Simulation summary

[DFT (PBEsol)] BaPtGaGe2 [I4mm]: heat of formation = -0.70 eV per atom
[DFT (PBEsol)] intermetallic Y2AlSn2 [Immm]: heat of formation = -0.65 eV per atom
[DFT (PBEsol)] ordered Na0.5Li0.5ScS2 [P3m1], superlattice period 2 + 2: heat of formation = -1.78 eV per atom
[SevenNet-0 (machine-learned potential)] ordered BaMg2Zn0.5Cd0.5Au [P4mm], superlattice period 1 + 1 (remark: doubtful: it relaxed to a cell whose proportions differ from the given one's by over 8%): heat of formation = -0.42 eV per atom
[DFT (PBEsol)] HfTaSi [Ima2]: heat of formation = -0.69 eV per atom
[DFT (PBEsol)] Ga2Se2S [I41md]: heat of formation = -0.57 eV per atom
[r²SCAN+rVV10] zirconium cobalt nickel germanide Zr2CoNiGe2 [P21/c], superlattice period 2 + 2: heat of formation = -0.77 eV per atom
[DFT (PBEsol)] ordered Hf2Zr0.5Ti0.5N [Cmmm], superlattice period 1 + 1: heat of formation = -0.99 eV per atom